Task: estimate the HSE06 result for LuGa(BO3)2 (R-3).
Answer: calculated E_g 6.88 eV

Task: estimate the r2SCAN result for Ca3Ag2Zn2P4 (P-3m1).
Answer: atomic volume 20.2 Å^3/atom

Q: What does r²SCAN+U give for wolframite-type manganese molybdate?
A: The modulus of rigidity (G) is 40 GPa and the Young's modulus (Y) is 109 GPa.

Task: estimate the r2SCAN result for Ba4YCuW2O12 (R-3m).
Answer: weighted surface energy γ̄ (Wulff shape) 0.79 J m-2, relative area of the most exposed facet family in the Wulff construction 40 %, flatness of the crystal's equilibrium form 1.48, elongation of the equilibrium crystal shape 1, Wulff crystal sphericity 0.88 and formation energy of a 5 nm nanoparticle -2.770 eV per atom

Q: What does r2SCAN give for the Ag2CdGeS4 (100) surface (Pna21) (remark: on (100), next to Cd and S)?
A: The energy barrier for H2 dissociation from the molecularly adsorbed state (r²SCAN) is 1.22 eV, the dissociative adsorption barrier of gas-phase H2 (r2SCAN) is 1.161 eV, the final-state energy for H2 dissociation onto adjacent sites (r2SCAN) is 0.71 eV and the r2SCAN transition-state energy for H2 dissociation is 1.16 eV.

Task: estimate the the study of doping limits (r²SCAN+rVV10, against HSE06's band edges) result for YCuTe2 (C2/m).
Answer: p-type doping limit relative to the valence band maximum -0.38 eV and n-type doping limit below the conduction band minimum 0.68 eV

Q: What does r²SCAN+U give for VW12Mo11O48 (Cmmm)?
A: The calculated E_g is 0.53 eV.

Q: What does r²SCANh give for molybdenum dinitride (P-6m2)?
A: The formation energy is -0.38 eV per atom.